We ran optB88-vdW//rev-vdW-DF2 on MoCl4 adsorbed on Mo(321) with an Al precoverage of 5.4 nm⁻² (simulation cell of 1.11 nm² in the surface plane) (remark: the same calculation in rev-vdW-DF2 missed its lab check on clean surfaces; it may split as it lands; an adsorbed state may be short-lived) and found that its change in adsorption energy from the clean surface (positive if weaker) is 1.35 eV. We ran optB88-vdW//rev-vdW-DF2 on CH3OH adsorbed on the Ru(0001) surface precovered with 2.9 × 10^14 CH2CHCH2/cm² (simulation cell of 1.02 nm² in the surface plane) (remark: the same calculation in rev-vdW-DF2 missed its lab check on clean surfaces; it binds differently on the clean surface) and found that its change in adsorption energy from the clean surface (positive if weaker) is 0.15 eV. When atomic H coadsorbed with 5.0 preadsorbed CH3C per nm² on Ir(111) (simulation cell of 1.61 nm² in the surface plane) is calculated with r2SCAN+rVV10//rev-vdW-DF2 (remark: the same calculation in rev-vdW-DF2 missed its lab check on clean surfaces; the clean surface's cell may differ in width), the change in adsorption energy from the clean surface (positive if weaker) is 0.06 eV. When Co(Me-amd)2 adsorbed on Si-terminated CoSi2(111) precovered with 6.1 Co per nm² (1.49 nm² cell, Me-amd: N,N'-dimethylacetamidinate) is calculated with r2SCAN+rVV10//rev-vdW-DF2 (remark: the same calculation in rev-vdW-DF2 missed its lab check on clean surfaces; may include the slab's own magnetism; may be bound too weakly, as this method favours another spin; it binds differently on the clean surface), the change in adsorption energy from the clean surface (positive if weaker) is 0.16 eV. We ran optB88-vdW//rev-vdW-DF2 on additional B adatom on Rh(211) already carrying 11.2 B atoms/nm² (simulation cell of 1.78 nm² in the surface plane) (remark: the same calculation in rev-vdW-DF2 missed its lab check on clean surfaces; the clean surface's cell may differ in width) and found that its change in adsorption energy from the clean surface (positive if weaker) is 0.85 eV.